Relaxed structures from a DFT study of In on Si's site near the interface of amorphous SiO2 on amorphous InGaZnO4

They can include metastable forms and reference structures, such as a clean host or a free molecule. Learned potentials proposed many of the starting structures, and made any amorphous part.

A periodic cell (Ga20In21O150Si34Zn20, net moment 1 μB), relaxed in r2SCAN:
245
Lattice="11 0 0 0 11 0 0 0 26.3236" pbc="T T T"
O 6.882 4.588 0.01
O 4.719 10.335 0.117
O 7.61 10.018 0.204
Si 9.302 10.135 0.16
O 6.701 1.937 0.394
O 9.739 0.601 0.533
O 1.543 7.5 0.523
Zn 8.817 2.207 0.621
O 4.63 3.808 0.555
Zn 0.462 5.799 0.587
Ga 6.261 0.206 0.742
O 2.159 2.536 0.718
O 2.061 10.458 0.809
In 5.413 5.837 0.957
O 9.561 6.041 1.007
O 6.673 7.491 1.173
O 9.989 9.069 1.202
In 8.661 7.579 1.943
Ga 0.91 8.75 1.909
Zn 2.998 3.907 1.976
In 1.88 1.037 2.195
O 9.03 3.278 2.206
O 1.062 4.758 2.204
O 6.06 10.823 2.504
O 4.306 5.428 2.694
Zn 4.61 9.408 2.681
O 2.695 8.482 2.831
Ga 10.68 3.647 2.878
O 10.941 7.501 3.099
O 0.724 10.274 3.148
O 6.001 2.871 3.164
O 0.442 2.048 3.334
O 3.504 10.954 3.311
O 3.138 2.558 3.432
Zn 7.859 2.511 3.501
Zn 3.655 7.021 3.746
O 8.162 8.562 3.709
Ga 5.559 4.533 3.801
O 7.022 5.653 3.932
Zn 0.798 5.935 3.914
Zn 7.4 10.304 3.874
In 5.035 1.225 4
O 8.556 0.841 4.243
O 5.132 8.245 4.23
Ga 2.244 9.872 4.154
O 10.357 4.561 4.516
In 10.643 0.628 4.66
In 9.964 8.204 4.821
O 2.42 6.16 4.939
Zn 6.821 7.421 4.882
Ga 2.562 2.232 5.165
O 6.15 10.9 5.28
O 1.762 0.577 5.383
In 8.397 4.963 5.408
O 4.773 4.606 5.463
O 7.294 3.165 5.576
O 2.651 9.022 5.703
O 10.602 9.862 5.791
O 4.269 1.915 5.906
O 8.602 6.982 5.894
Zn 5.016 9.322 5.948
O 0.199 7.019 6.12
O 10.119 1.878 6.312
O 1.87 3.579 6.258
Zn 10.878 3.671 6.333
Ga 3.156 4.993 6.285
In 7.931 1.25 6.36
Ga 1.905 7.54 6.523
Ga 5.633 3.508 6.738
O 6.197 7.923 6.906
In 1.983 10.497 7.243
O 9.458 4.78 7.306
O 8.166 10.491 7.442
O 3.015 6.391 7.452
Ga 10.004 6.64 7.52
Ga 4.513 0.961 7.643
O 6.141 1.823 7.606
O 4.247 10.141 7.559
O 6.607 4.906 7.659
Zn 10.035 9.847 7.663
Ga 7.51 8.814 7.832
O 4.009 3.904 7.909
O 2.752 1.266 8.169
O 1.593 8.628 8.191
Zn 10.375 1.671 8.346
O 9.209 8.138 8.311
O 8.497 2.204 8.444
Zn 5.676 6.6 8.372
O 0.326 0.006 8.475
Ga 2.41 3.026 8.463
Ga 7.969 4.011 8.6
O 0.575 3.26 8.733
O 0.354 6.174 8.796
Ga 6.831 1.428 9.399
In 2.292 6.95 9.41
O 4.357 7.609 9.498
O 6.82 9.052 9.54
O 5.037 0.696 9.674
Ga 10.785 4.673 9.653
In 4.752 9.597 9.706
Zn 4.848 4.08 9.843
O 6.629 3.268 9.911
O 8.95 4.861 9.941
Zn 0.96 9.63 9.985
O 3.14 3.004 10.255
O 6.286 6.082 10.419
O 3.487 5.532 10.575
O 7.687 0.634 10.832
In 8.39 9.522 10.802
O 2.867 10.098 10.754
O 10.324 10.269 10.837
In 3.187 1.103 11.009
O 1.402 7.98 11.105
Ga 7.931 5.822 11.215
O 0.554 4.94 11.317
Ga 4.781 6.698 11.322
O 9.771 2.457 11.381
Zn 2.382 4.245 11.534
O 8.982 7.284 11.612
Ga 10.582 0.838 11.806
In 7.729 2.635 11.772
O 1.281 1.541 11.964
O 4.75 8.438 12.081
O 5.699 2.453 12.324
In 0.151 6.87 12.351
Zn 10.564 3.785 12.565
O 7.578 4.609 12.56
O 7.54 9.388 12.705
In 2.709 8.895 12.751
O 3.609 1.091 13.096
O 4.576 5.681 13.077
O 2.183 6.826 13.398
O 9.949 10.985 13.394
Zn 7.912 0.126 13.47
Si 5.136 1.495 13.538
O 2.458 4.138 13.462
O 10.102 5.462 13.538
Zn 8.529 7.883 13.511
Ga 5.771 9.143 13.539
O 5.933 0.071 13.625
O 10.404 8.335 13.726
O 1.382 10.094 13.806
O 8.197 1.969 13.89
In 5.985 4.2 13.919
Si 3.125 5.591 13.9
In 1.883 2.019 13.981
O 10.819 2.634 14.107
Si 10.84 9.835 14.175
O 6.777 7.792 14.473
O 4.118 9.176 14.555
O 5.191 2.488 14.789
Si 9.399 2.448 14.888
Si 9.696 5.291 15.099
O 8.881 3.918 15.353
O 6.332 5.341 15.532
O 3.436 5.635 15.485
O 8.723 6.537 15.53
Si 7.072 6.719 15.685
O 10.363 10.004 15.736
O 2.201 2.055 15.943
O 0.087 5.118 15.893
Si 4.111 9.706 16.105
O 9.662 1.512 16.173
O 5.442 10.608 16.283
O 2.804 10.551 16.527
O 7.944 10.674 16.711
Si 9.534 10.993 16.713
O 4.471 3.758 17.05
Si 3.623 5.112 17.012
Si 2.565 1.06 17.125
O 6.689 7.391 17.107
O 4.262 8.495 17.157
Si 6.525 0.181 17.323
O 6.399 1.796 17.425
Si 0.597 5.43 17.384
O 0.454 7.026 17.485
O 2.117 4.911 17.608
Si 5.053 2.564 17.94
Si 5.284 7.5 17.918
O 3.884 1.448 18.002
O 4.468 6.115 17.973
O 1.376 1.057 18.216
O 10.096 10.839 18.222
O 10.6 4.734 18.492
O 6.309 10.583 18.816
Si 0.043 0.86 19.067
O 10.176 2.217 19.24
In 0.639 7.694 19.299
O 5.433 3.159 19.412
O 5.732 8.078 19.379
O 2.727 7.962 19.579
Si 10.381 3.73 19.74
Si 5.767 9.603 19.967
O 3.182 4.12 20.34
O 4.217 9.891 20.407
O 0.454 0.298 20.524
O 1.436 6.224 20.529
O 10.64 8.826 20.537
Si 4.747 3.914 20.648
O 0.687 3.737 20.68
O 9.127 4.197 20.683
O 5.332 5.405 20.929
Si 3.243 8.714 20.95
Si 1.874 4.752 21.027
O 6.616 9.805 21.319
Si 0.474 9.916 21.367
O 1.997 9.412 21.686
O 4.013 7.622 21.868
O 4.936 3.053 22.006
Si 5.069 6.425 22.155
Si 8.823 4.029 22.266
O 7.52 3.111 22.507
O 6.515 7.058 22.463
O 2.067 4.828 22.628
O 10.783 10.113 22.803
Si 6.674 10.413 22.835
O 6.028 0.896 22.89
O 8.95 8.13 22.899
Si 6.091 2.495 22.985
O 10.144 3.455 23.001
O 8.566 5.48 23.014
Si 7.903 6.96 23.247
O 8.249 10.657 23.158
O 4.49 5.572 23.436
Si 9.42 9.597 23.46
Si 2.994 5.083 23.907
O 6 9.436 23.91
O 5.775 2.962 24.508
Si 10.558 3.458 24.575
O 0.724 2.367 24.819
O 2.964 3.694 24.756
O 2.411 6.347 24.756
O 7.616 6.978 24.856
O 9.693 9.516 25.041
O 2.976 0.933 25.125
O 2.833 9.1 25.091
O 10.903 4.948 25.169
O 9.125 3.192 25.331
Si 2.236 2.384 25.422
In 8.71 5.297 25.646
Si 2.762 7.593 25.734
In 6.199 8.482 25.679
Si 3.133 10.494 25.912
Si 5.938 3.263 26.086
O 4.313 7.328 26.243

A periodic cell (Ga20In21O150Si34Zn20, charge +1), relaxed in r2SCAN:
245
Lattice="11 0 0 0 11 0 0 0 26.3236" pbc="T T T"
O 6.887 4.565 0.017
O 4.717 10.293 0.147
O 7.619 9.981 0.204
Si 9.313 10.108 0.159
O 6.718 1.907 0.413
O 1.546 7.475 0.519
O 9.744 0.572 0.557
Zn 8.833 2.185 0.612
O 4.65 3.764 0.594
Zn 0.445 5.791 0.591
Ga 6.277 0.173 0.74
O 2.157 2.506 0.748
O 2.054 10.413 0.827
In 5.399 5.813 0.927
O 9.536 6.033 1.003
O 6.617 7.5 1.181
O 9.993 9.049 1.218
In 8.614 7.577 1.902
Ga 0.926 8.74 1.885
Zn 3.022 3.877 1.972
In 1.891 1.007 2.205
O 9.066 3.241 2.215
O 1.075 4.738 2.207
O 6.075 10.81 2.514
O 4.323 5.417 2.697
Zn 4.628 9.387 2.652
O 2.73 8.461 2.826
Ga 10.71 3.621 2.886
O 10.995 7.487 3.099
O 6.031 2.855 3.192
O 0.742 10.252 3.166
O 3.518 10.935 3.326
O 0.486 2.038 3.383
O 3.172 2.545 3.451
Zn 7.882 2.484 3.49
Zn 3.687 7.004 3.742
O 8.172 8.54 3.704
Ga 5.574 4.524 3.796
O 7.037 5.64 3.947
Zn 0.841 5.916 3.883
Zn 7.422 10.287 3.863
In 5.046 1.211 4
Ga 2.27 9.828 4.144
O 5.151 8.246 4.248
O 8.575 0.824 4.258
O 10.385 4.54 4.53
In 10.663 0.601 4.669
In 9.986 8.174 4.791
O 2.44 6.15 4.95
Zn 6.84 7.409 4.883
Ga 2.572 2.212 5.168
O 6.192 10.899 5.293
O 1.767 0.564 5.418
In 8.422 4.944 5.397
O 4.791 4.586 5.466
O 7.316 3.151 5.612
O 2.662 9.009 5.714
O 10.566 9.841 5.79
O 4.278 1.886 5.926
O 8.625 6.965 5.903
Zn 5.041 9.315 5.95
O 0.209 7.017 6.131
O 10.12 1.857 6.336
O 1.891 3.555 6.29
Zn 10.893 3.659 6.33
Ga 3.179 4.976 6.289
In 7.916 1.215 6.358
Ga 1.923 7.51 6.501
Ga 5.658 3.497 6.74
O 6.219 7.921 6.92
In 2.027 10.483 7.25
O 9.463 4.761 7.319
O 3.033 6.382 7.455
Ga 10.002 6.634 7.513
O 8.168 10.507 7.518
O 6.162 1.817 7.637
O 4.278 10.134 7.565
Ga 4.537 0.956 7.654
O 6.604 4.894 7.69
Zn 10.042 9.831 7.653
O 4.027 3.894 7.91
Ga 7.518 8.814 7.858
O 2.782 1.241 8.237
O 1.601 8.63 8.203
Zn 10.383 1.663 8.339
O 9.218 8.133 8.335
Ga 2.422 3.021 8.449
Zn 5.665 6.594 8.36
O 0.338 0 8.473
O 8.518 2.191 8.493
Ga 7.986 4.005 8.6
O 0.584 3.241 8.748
O 0.354 6.166 8.795
Ga 6.865 1.406 9.432
In 2.291 6.937 9.402
O 4.358 7.606 9.498
Ga 10.787 4.664 9.65
O 6.837 9.034 9.574
O 5.082 0.67 9.71
In 4.769 9.582 9.728
Zn 4.87 4.094 9.824
O 6.647 3.248 9.935
O 8.949 4.864 9.955
Zn 0.964 9.605 9.954
O 3.164 3.016 10.25
O 6.263 6.058 10.42
O 3.475 5.541 10.574
O 2.859 10.09 10.742
In 8.434 9.43 10.816
O 10.336 10.273 10.788
O 7.724 0.631 10.917
In 3.171 1.099 10.951
O 1.387 7.989 11.096
Ga 7.917 5.839 11.202
O 0.561 4.944 11.312
Ga 4.766 6.701 11.321
O 9.793 2.483 11.361
Zn 2.394 4.241 11.531
O 8.955 7.306 11.62
Ga 10.586 0.851 11.758
In 7.765 2.702 11.772
O 1.282 1.547 11.936
O 4.748 8.446 12.077
O 5.733 2.482 12.354
In 0.167 6.864 12.358
Zn 10.61 3.787 12.574
O 7.576 4.653 12.575
In 2.699 8.921 12.745
O 7.543 9.376 12.728
O 3.618 1.089 13.046
O 4.556 5.686 13.076
O 9.911 10.981 13.314
Zn 7.9 0.156 13.353
O 2.177 6.842 13.392
Si 5.128 1.49 13.519
O 2.435 4.144 13.459
O 10.115 5.462 13.533
O 5.944 0.078 13.61
Zn 8.518 7.859 13.568
Ga 5.747 9.142 13.553
O 10.395 8.347 13.686
O 1.345 10.141 13.766
O 8.19 1.964 13.877
In 5.968 4.232 13.909
Si 3.104 5.595 13.906
In 1.881 1.991 13.963
O 10.812 2.611 14.094
Si 10.806 9.851 14.137
O 6.729 7.788 14.479
O 4.084 9.235 14.528
O 5.155 2.505 14.76
Si 9.394 2.443 14.885
Si 9.685 5.296 15.092
O 8.866 3.919 15.317
O 6.319 5.328 15.542
O 3.423 5.641 15.484
O 8.69 6.551 15.468
Si 7.038 6.719 15.699
O 10.305 10.014 15.676
O 2.221 2.054 15.916
O 0.051 5.136 15.914
Si 4.079 9.729 16.101
O 9.652 1.51 16.165
O 5.404 10.638 16.279
O 2.766 10.556 16.532
O 7.906 10.695 16.67
Si 9.498 10.984 16.695
Si 3.595 5.124 17.023
Si 2.525 1.067 17.133
O 4.458 3.775 17.052
O 6.663 7.373 17.122
O 4.262 8.479 17.086
Si 6.502 0.203 17.315
O 6.357 1.817 17.402
Si 0.549 5.393 17.43
O 2.091 4.905 17.601
O 0.38 6.973 17.601
Si 5.249 7.522 17.933
O 3.839 1.467 18.006
Si 5.02 2.575 17.956
O 4.424 6.138 17.986
O 1.299 1.097 18.174
O 10.074 10.784 18.184
O 10.587 4.596 18.48
O 6.328 10.615 18.812
Si 10.986 0.82 19.052
O 10.05 2.13 19.235
O 5.411 3.154 19.422
In 0.842 7.604 19.405
O 5.709 8.134 19.37
O 2.785 8.226 19.52
Si 10.346 3.627 19.752
Si 5.816 9.646 19.991
O 3.134 4.004 20.378
O 0.43 0.264 20.494
O 4.325 10.005 20.537
O 1.324 6.018 20.578
O 10.719 8.767 20.552
O 0.662 3.507 20.674
Si 4.709 3.896 20.663
O 9.128 4.172 20.702
O 5.246 5.413 20.891
Si 3.277 8.822 20.932
Si 1.793 4.585 21.064
O 6.733 9.805 21.311
Si 0.5 9.9 21.371
O 2.039 9.492 21.727
O 4.005 7.667 21.834
O 4.957 3.061 22.026
Si 5.012 6.437 22.121
Si 8.83 4.02 22.284
O 7.536 3.096 22.543
O 6.484 7.012 22.452
O 2.001 4.651 22.672
O 10.773 10.101 22.793
Si 6.7 10.409 22.835
O 6.037 0.884 22.876
O 8.914 8.127 22.91
Si 6.102 2.481 22.996
O 10.156 3.455 23.017
O 8.562 5.47 23.04
Si 7.871 6.948 23.241
O 8.256 10.659 23.234
O 4.418 5.569 23.39
Si 9.425 9.58 23.47
Si 2.949 5.042 23.896
O 5.99 9.426 23.887
O 5.776 2.926 24.527
Si 10.57 3.444 24.585
O 2.359 6.328 24.719
O 0.734 2.355 24.841
O 2.979 3.692 24.822
O 7.58 6.963 24.856
O 2.828 9.079 25.092
O 9.726 9.484 25.051
O 2.982 0.912 25.164
O 10.9 4.934 25.189
O 9.133 3.174 25.337
Si 2.245 2.368 25.446
In 8.705 5.285 25.618
Si 2.743 7.558 25.7
In 6.169 8.463 25.65
Si 3.129 10.461 25.924
Si 5.95 3.231 26.1
O 4.298 7.278 26.194

A periodic cell (Ga20In21O150Si34Zn20, charge -1), relaxed in r2SCAN:
245
Lattice="11 0 0 0 11 0 0 0 26.3236" pbc="T T T"
Si 9.321 10.093 0.141
O 4.739 10.3 0.091
O 7.627 9.97 0.194
O 6.735 1.9 0.399
O 9.756 0.564 0.502
O 1.544 7.481 0.5
Zn 8.849 2.177 0.595
O 4.669 3.749 0.585
Zn 0.438 5.797 0.588
Ga 6.287 0.166 0.725
O 2.172 2.512 0.738
O 2.084 10.431 0.806
In 5.394 5.806 0.904
O 9.524 6.046 0.974
O 6.604 7.499 1.154
O 9.992 9.05 1.221
In 8.597 7.581 1.882
Ga 0.927 8.722 1.89
Zn 3.012 3.88 1.973
In 1.902 1.005 2.194
O 9.053 3.242 2.194
O 1.065 4.737 2.194
O 6.073 10.793 2.493
O 4.315 5.408 2.675
Zn 4.637 9.373 2.67
O 2.734 8.455 2.814
Ga 10.699 3.615 2.868
O 10.996 7.472 3.088
O 0.749 10.243 3.141
O 6.016 2.841 3.168
O 0.461 2.018 3.332
O 3.526 10.926 3.313
O 3.154 2.537 3.44
Zn 7.873 2.48 3.476
Zn 3.679 6.995 3.74
O 8.166 8.534 3.68
Ga 5.566 4.51 3.78
O 7.028 5.627 3.92
Zn 0.825 5.903 3.903
Zn 7.418 10.281 3.861
In 5.049 1.199 4.002
Ga 2.268 9.832 4.139
O 8.57 0.819 4.233
O 5.15 8.223 4.246
O 10.376 4.528 4.508
In 10.658 0.6 4.653
In 9.978 8.168 4.776
O 2.442 6.133 4.935
Zn 6.84 7.397 4.88
Ga 2.572 2.205 5.168
O 6.178 10.879 5.278
O 1.768 0.552 5.386
O 4.784 4.575 5.449
In 8.412 4.932 5.383
O 7.306 3.141 5.576
O 2.66 8.998 5.697
O 10.572 9.832 5.765
O 4.276 1.883 5.909
O 8.615 6.952 5.859
Zn 5.042 9.306 5.958
O 0.21 6.996 6.099
O 10.129 1.852 6.305
O 1.882 3.557 6.262
Zn 10.887 3.647 6.33
Ga 3.174 4.971 6.285
In 7.941 1.226 6.353
Ga 1.912 7.515 6.513
Ga 5.651 3.493 6.732
O 6.221 7.915 6.926
In 2.006 10.476 7.243
O 9.465 4.761 7.29
O 3.029 6.375 7.447
Ga 10.012 6.617 7.495
O 8.172 10.489 7.474
O 6.152 1.808 7.602
Zn 10.045 9.818 7.644
O 4.257 10.127 7.561
Ga 4.52 0.949 7.657
O 6.612 4.896 7.653
O 4.02 3.888 7.902
Ga 7.522 8.81 7.868
O 2.756 1.253 8.178
O 1.591 8.608 8.174
Zn 10.38 1.649 8.341
O 9.222 8.111 8.286
O 8.508 2.201 8.439
Zn 5.678 6.591 8.375
Ga 2.414 3.018 8.456
O 0.333 10.984 8.456
Ga 7.975 4.005 8.597
O 0.575 3.243 8.733
O 0.367 6.151 8.772
Ga 6.844 1.425 9.391
In 2.292 6.946 9.404
O 4.356 7.609 9.493
Ga 10.786 4.665 9.647
O 6.837 9.042 9.577
O 5.042 0.69 9.671
In 4.765 9.591 9.735
Zn 4.857 4.077 9.848
O 6.638 3.262 9.906
O 8.951 4.882 9.924
Zn 0.948 9.63 9.982
O 3.141 3.01 10.249
O 6.271 6.064 10.414
O 3.482 5.534 10.572
O 2.861 10.101 10.748
O 7.681 0.637 10.829
O 10.317 10.292 10.824
In 8.38 9.545 10.87
In 3.17 1.108 11.002
O 1.391 7.982 11.088
Ga 7.923 5.82 11.211
O 0.549 4.946 11.31
Ga 4.774 6.699 11.325
O 9.755 2.475 11.376
Zn 2.378 4.247 11.537
O 8.95 7.293 11.627
Ga 10.572 0.86 11.803
In 7.715 2.614 11.794
O 1.271 1.566 11.954
O 4.761 8.454 12.06
O 5.68 2.466 12.309
In 0.145 6.879 12.348
Zn 10.543 3.804 12.565
O 7.572 4.605 12.554
In 2.705 8.911 12.749
O 7.555 9.406 12.778
O 3.593 1.103 13.084
O 4.57 5.697 13.075
O 9.931 0.004 13.376
O 2.183 6.841 13.385
Si 5.117 1.513 13.527
O 2.454 4.153 13.462
O 10.101 5.478 13.537
Ga 5.758 9.161 13.546
O 5.925 0.097 13.617
Zn 7.907 0.128 13.617
Zn 8.513 7.856 13.557
O 10.398 8.352 13.695
O 1.363 10.119 13.773
O 8.192 1.996 13.92
In 5.978 4.216 13.925
Si 3.119 5.606 13.908
In 1.872 2.03 13.988
O 10.812 2.655 14.098
Si 10.825 9.85 14.152
O 6.712 7.79 14.486
O 4.086 9.236 14.511
O 5.16 2.511 14.773
Si 9.408 2.477 14.909
Si 9.701 5.33 15.108
O 8.899 3.949 15.372
O 6.334 5.332 15.545
O 3.435 5.657 15.486
O 8.692 6.576 15.473
Si 7.038 6.73 15.702
O 10.331 10.007 15.7
O 2.15 2.046 15.949
O 0.082 5.209 15.908
Si 4.08 9.726 16.084
O 9.691 1.52 16.17
O 5.4 10.64 16.277
O 2.766 10.551 16.514
O 7.905 10.739 16.587
Si 9.51 10.993 16.69
Si 3.593 5.147 17.031
O 4.281 8.467 17.046
Si 2.497 1.047 17.14
O 4.423 3.779 17.058
O 6.68 7.378 17.133
Si 6.507 0.216 17.293
O 6.339 1.825 17.398
Si 0.541 5.436 17.446
O 2.091 4.96 17.61
O 0.323 6.992 17.676
Si 4.991 2.573 17.944
Si 5.257 7.536 17.929
O 3.819 1.457 18.002
O 4.445 6.146 17.99
O 1.284 1.026 18.2
O 10.02 10.778 18.197
O 10.6 4.552 18.447
O 6.392 10.615 18.789
Si 10.954 0.798 19.069
O 10.021 2.116 19.219
O 5.387 3.146 19.415
O 5.718 8.161 19.362
In 0.932 7.572 19.468
O 2.798 8.344 19.47
Si 10.363 3.606 19.731
Si 5.859 9.671 19.987
O 3.118 3.989 20.402
O 0.367 0.273 20.528
O 1.268 5.979 20.649
O 10.76 8.744 20.578
O 4.404 10.067 20.571
O 0.668 3.435 20.654
Si 4.692 3.898 20.654
O 9.147 4.174 20.685
O 5.235 5.417 20.86
Si 3.303 8.898 20.868
Si 1.754 4.556 21.071
O 6.823 9.809 21.282
Si 0.519 9.891 21.372
O 2.085 9.569 21.709
O 4.012 7.708 21.781
O 4.979 3.07 22.019
Si 4.987 6.464 22.07
Si 8.848 4.028 22.262
O 6.474 7.002 22.424
O 7.559 3.098 22.533
O 1.968 4.574 22.692
O 6.078 0.883 22.848
O 10.816 10.069 22.822
Si 6.746 10.408 22.804
O 8.906 8.123 22.895
Si 6.125 2.479 22.975
O 10.169 3.47 23.007
O 8.563 5.472 23.027
Si 7.857 6.948 23.214
O 8.294 10.662 23.241
O 4.382 5.592 23.339
Si 9.45 9.563 23.462
Si 2.932 5.046 23.87
O 6.022 9.426 23.851
O 5.794 2.912 24.513
Si 10.585 3.458 24.572
O 2.342 6.341 24.689
O 0.754 2.375 24.832
O 3.001 3.72 24.837
O 7.562 6.957 24.831
O 9.727 9.431 25.049
O 2.998 0.93 25.142
O 2.831 9.088 25.074
O 10.905 4.948 25.18
O 9.15 3.179 25.326
Si 2.265 2.387 25.437
In 8.706 5.29 25.585
In 6.163 8.467 25.618
Si 2.737 7.564 25.674
Si 3.144 10.474 25.896
Si 5.966 3.223 26.084
O 4.291 7.271 26.165
O 6.894 4.564 26.317

A periodic cell (Ga20In21O150Si34Zn20, net moment 1 μB), relaxed in r2SCAN:
245
Lattice="11 0 0 0 11 0 0 0 26.3236" pbc="T T T"
Si 9.33 10.076 0.126
O 4.749 10.279 0.109
O 7.635 9.956 0.175
O 6.748 1.882 0.424
O 9.767 0.545 0.487
O 1.545 7.465 0.518
Zn 8.863 2.156 0.626
O 4.671 3.724 0.613
Zn 0.445 5.777 0.611
Ga 6.301 0.147 0.745
O 2.163 2.489 0.764
O 2.088 10.41 0.826
In 5.405 5.785 0.934
O 9.534 6.026 0.996
O 6.622 7.474 1.18
O 10.001 9.026 1.195
In 8.621 7.566 1.914
Ga 0.929 8.714 1.905
Zn 3.015 3.867 1.998
In 1.901 0.988 2.22
O 9.063 3.234 2.209
O 1.074 4.73 2.216
O 6.085 10.778 2.507
O 4.323 5.394 2.696
Zn 4.641 9.366 2.69
O 2.721 8.444 2.832
Ga 10.706 3.61 2.894
O 10.975 7.466 3.094
O 6.029 2.838 3.186
O 0.745 10.236 3.157
O 3.53 10.915 3.325
O 0.467 2.014 3.355
O 3.165 2.525 3.455
Zn 7.883 2.475 3.495
Zn 3.68 6.985 3.747
O 8.173 8.533 3.701
Ga 5.582 4.507 3.802
O 7.045 5.628 3.935
Zn 0.822 5.907 3.921
Zn 7.42 10.278 3.892
In 5.052 1.196 4.011
O 5.15 8.213 4.247
Ga 2.268 9.824 4.154
O 8.573 0.816 4.257
O 10.381 4.53 4.531
In 10.661 0.604 4.682
In 9.984 8.176 4.795
O 2.442 6.135 4.948
Zn 6.838 7.394 4.889
Ga 2.587 2.206 5.184
O 6.167 10.875 5.293
O 1.781 0.555 5.399
In 8.421 4.939 5.407
O 4.797 4.586 5.465
O 7.311 3.151 5.599
O 2.687 8.999 5.712
O 10.612 9.828 5.782
O 4.293 1.891 5.926
O 8.626 6.961 5.894
Zn 5.023 9.3 5.96
O 0.216 7.002 6.112
O 10.123 1.865 6.323
O 1.897 3.557 6.279
Ga 3.185 4.979 6.293
In 7.941 1.24 6.375
Zn 10.899 3.653 6.354
Ga 1.919 7.521 6.525
Ga 5.659 3.5 6.751
O 6.216 7.911 6.911
O 9.467 4.765 7.319
In 2.028 10.485 7.25
O 8.2 10.483 7.442
O 3.032 6.378 7.46
Ga 10.009 6.636 7.508
O 6.168 1.82 7.641
O 4.273 10.136 7.579
Ga 4.545 0.956 7.666
O 6.619 4.905 7.675
Zn 10.067 9.826 7.656
Ga 7.523 8.818 7.826
O 4.031 3.899 7.909
O 2.784 1.256 8.202
O 1.605 8.617 8.185
O 9.216 8.129 8.319
Zn 10.386 1.656 8.35
Ga 2.421 3.024 8.444
Zn 5.688 6.606 8.387
O 0.356 0.003 8.45
O 8.512 2.192 8.486
Ga 7.987 4.011 8.607
O 0.581 3.255 8.715
O 0.362 6.174 8.782
In 2.303 6.943 9.411
Ga 6.859 1.428 9.459
O 4.359 7.621 9.505
O 6.832 9.077 9.53
Ga 10.79 4.672 9.635
O 5.07 0.695 9.71
In 4.764 9.601 9.737
Zn 4.858 4.087 9.844
O 6.644 3.284 9.923
O 8.953 4.88 9.955
Zn 0.973 9.635 9.963
O 3.147 3.022 10.24
O 6.295 6.123 10.426
O 3.521 5.542 10.586
In 8.422 9.459 10.788
O 2.862 10.118 10.755
O 10.319 10.284 10.769
O 7.71 0.654 10.932
In 3.176 1.124 10.989
O 1.411 7.994 11.091
Ga 7.939 5.868 11.214
O 9.77 2.507 11.33
O 0.598 4.959 11.272
Ga 4.787 6.721 11.341
Zn 2.417 4.255 11.536
O 8.996 7.322 11.608
Ga 10.552 0.866 11.728
In 7.737 2.755 11.78
O 1.255 1.572 11.926
O 4.733 8.466 12.087
O 5.704 2.535 12.327
In 0.162 6.879 12.326
Zn 10.668 3.758 12.521
O 7.554 4.713 12.603
In 2.676 8.93 12.744
O 7.487 9.365 12.661
O 3.607 1.168 13.075
O 4.565 5.716 13.125
Zn 7.863 0.194 13.211
O 9.903 0.016 13.298
O 2.17 6.856 13.405
Si 5.133 1.575 13.526
O 2.427 4.161 13.456
O 10.18 5.426 13.478
Zn 8.527 7.945 13.536
Ga 5.725 9.231 13.542
O 5.916 0.137 13.619
O 10.423 8.384 13.661
O 8.165 2 13.822
O 1.351 10.193 13.769
Si 3.093 5.607 13.915
In 1.846 1.987 13.962
In 5.993 4.28 13.998
O 10.791 2.634 14.098
Si 10.803 9.897 14.108
O 4.039 9.281 14.511
O 6.715 7.986 14.589
Si 9.348 2.466 14.837
O 5.185 2.552 14.796
Si 9.672 5.301 15.005
O 8.82 3.952 15.268
O 8.693 6.591 15.263
O 3.366 5.625 15.51
O 6.299 5.48 15.612
Si 7.083 6.837 15.678
O 10.287 10.047 15.653
O 2.177 2.155 15.914
O 10.973 5.178 15.927
O 9.563 1.538 16.132
Si 3.983 9.758 16.074
O 5.354 10.556 16.36
O 2.713 10.658 16.486
Si 9.453 0.008 16.654
O 7.87 10.669 16.675
Si 3.5 5.067 17.027
O 3.984 8.47 17.039
Si 2.489 1.159 17.11
O 4.535 3.852 17.101
O 6.974 7.588 17.13
Si 6.476 0.175 17.33
O 6.339 1.791 17.402
Si 0.558 5.365 17.408
O 2.012 4.652 17.541
O 0.678 6.95 17.597
O 3.81 1.525 17.989
Si 5.029 2.588 17.956
O 4.088 6.164 18.088
O 10.037 10.848 18.145
O 1.286 1.15 18.184
Si 4.202 7.718 18.425
O 10.542 4.74 18.54
O 6.325 10.639 18.856
Si 10.946 0.875 19.011
O 10.032 2.204 19.19
O 5.478 8.196 19.328
O 5.418 3.124 19.445
In 0.823 7.438 19.494
O 2.939 8.159 19.453
Si 10.314 3.685 19.753
Si 5.771 9.674 20.005
O 3.108 3.877 20.428
O 10.65 8.751 20.374
O 0.34 0.277 20.46
O 4.295 10.072 20.601
O 0.624 3.563 20.668
Si 4.689 3.851 20.677
O 9.093 4.182 20.726
O 1.533 6.061 20.733
O 5.15 5.406 20.874
Si 3.312 8.835 20.942
Si 1.806 4.553 21.112
Si 0.397 9.864 21.241
O 6.72 9.731 21.305
O 1.94 9.383 21.533
O 4.01 7.685 21.847
O 4.994 3.054 22.049
Si 4.981 6.411 22.127
Si 8.829 3.982 22.31
O 6.471 6.944 22.436
O 7.563 3.023 22.57
O 1.983 4.537 22.729
O 10.745 10.002 22.703
Si 6.692 10.353 22.826
O 6.034 0.833 22.859
O 8.894 8.066 22.888
Si 6.118 2.43 23.012
O 10.171 3.437 23.024
O 8.537 5.42 23.08
O 8.25 10.605 23.213
Si 7.844 6.902 23.252
O 4.385 5.556 23.391
Si 9.414 9.519 23.442
Si 2.928 5.018 23.923
O 5.985 9.365 23.87
O 5.784 2.862 24.543
Si 10.588 3.432 24.595
O 2.342 6.33 24.705
O 0.758 2.346 24.842
O 2.998 3.696 24.88
O 7.559 6.941 24.86
O 9.746 9.441 25.015
O 2.839 9.068 25.089
O 3.002 0.906 25.162
O 10.914 4.923 25.195
O 9.153 3.155 25.345
Si 2.26 2.357 25.468
In 8.71 5.262 25.625
Si 2.741 7.546 25.702
In 6.157 8.447 25.664
Si 3.151 10.452 25.923
Si 5.965 3.196 26.113
O 4.293 7.246 26.19
O 6.888 4.544 26.32
